Calculated properties

Within r²SCAN, an O atom (bonded to 2 In and 2 Zn at 1.95 to 2.34 Å) in amorphous phase of In-Ga-Zn-O with 2:1:1 cation stoichiometry (melt-quench model no. 4, without defects) (remark: such values missed their lab check; a learned potential made the glass) is found to have a ¹⁷O QCC (C_Q) of 1.29 MHz and an asymmetry parameter of the nuclear quadrupole interaction of 0.41. An O atom (bonded to 2 Ga and 1 Zn; 3.35 Å from the defect) at an O vacancy holding one H (charge +1; as H on metal; the missing O was bonded to 1 In and 3 Zn; nearest metals Zn at 1.9 Å, Zn at 1.9 Å, Zn at 2.3 Å, In at 2.4 Å and Ga at 3.6 Å) in amorphous InGaZnO4 (cooled at 270 K/ps) was studied in LAK on r2SCAN geometries (remark: such values missed their lab check; a learned potential made the glass), where its ¹⁷O QCC (C_Q) equals 5.02 MHz. Within r²SCAN, an O atom (bonded to 1 Ga and 2 Zn; 3.86 Å from the defect) at interstitial H (charge +1; as a hydroxyl; nearest metals Zn at 2.4 Å, Zn at 2.6 Å, Zn at 2.6 Å, Zn at 3.0 Å and Ga at 3.0 Å) in amorphous gallium zinc oxide with an atomic Ga:Zn ratio of 1:5 (remark: such values missed their lab check; a learned potential made the glass) is found to have a ¹⁷O QCC (C_Q) of 4.98 MHz and an asymmetry parameter of the nuclear quadrupole interaction of 0.61. Within HSE06 on r2SCAN geometries, an O atom (bonded to 1 In, 1 Ga and 1 Zn; 2.91 Å from the defect) at interstitial H (charge -1; as H on metal; nearest metals Zn at 1.7 Å, Ga at 1.7 Å, Zn at 2.8 Å, Zn at 2.9 Å and Ga at 3.1 Å) in amorphous phase of In-Ga-Zn-O with 5:1:3 cation stoichiometry (remark: such values missed their lab check; a learned potential made the glass; usually not the lowest form at this charge; includes a lasting rearrangement of the glass) is found to have a ¹⁷O QCC (C_Q) of 5.68 MHz. Within HSE06 on r2SCAN geometries, an O atom (bonded to 1 In and 2 Ga; 2.70 Å from the defect) at an O vacancy holding two H (charge +2; as one H on metal and a hydroxyl; the missing O was bonded to 2 In and 1 Ga; nearest metals Ga at 1.9 Å, In at 2.3 Å, In at 2.3 Å, Ga at 3.6 Å and In at 3.7 Å) in amorphous indium gallium oxide with an atomic In:Ga ratio of 1:1 (remark: such values missed their lab check; a learned potential made the glass) is found to have a ¹⁷O QCC (C_Q) of 6.10 MHz. An O atom (bonded to 2 Ga and 1 Zn; 3.01 Å from the defect) at an O vacancy holding two H (charge +2; as one H on metal and a hydroxyl; the missing O was bonded to 1 Ga and 3 Zn; nearest metals Ga at 1.8 Å, Zn at 2.1 Å, Zn at 2.3 Å, Zn at 2.8 Å and Zn at 3.3 Å) in amorphous phase of In-Ga-Zn-O with 1:3:6 cation stoichiometry was studied in HSE06 on r2SCAN geometries (remark: such values missed their lab check; a learned potential made the glass; the structure isn't a minimum in HSE06), where its ¹⁷O QCC (C_Q) equals 5.75 MHz. Within r²SCAN, an O atom (bonded to 1 Ga and 2 Zn; 3.08 Å from the defect) at an O vacancy holding two H (charge +2; as one H on metal and a hydroxyl; the missing O was bonded to 1 In, 1 Ga and 2 Zn; nearest metals In at 2.0 Å, Zn at 2.2 Å, Zn at 2.4 Å, Ga at 2.6 Å and Zn at 3.5 Å) in amorphous phase of In-Ga-Zn-O with 1:1:2 cation stoichiometry (remark: such values missed their lab check; a learned potential made the glass; includes a lasting rearrangement of the glass) is found to have a ¹⁷O QCC (C_Q) of 5.03 MHz and an asymmetry parameter of the nuclear quadrupole interaction of 0.55. An O atom (bonded to 1 In and 2 Ga; 2.86 Å from the defect) at an O vacancy (charge +2; the missing O was bonded to 2 In, 1 Ga and 1 Zn; nearest metals Ga at 2.1 Å, In at 2.3 Å, Zn at 2.5 Å, In at 2.7 Å and Ga at 3.6 Å) in amorphous phase of In-Ga-Zn-O with 1:3:2 cation stoichiometry was studied in r²SCAN (remark: such values missed their lab check; a learned potential made the glass; includes a lasting rearrangement of the glass), where its ¹⁷O QCC (C_Q) equals 4.78 MHz and its asymmetry parameter of the nuclear quadrupole interaction equals 0.35.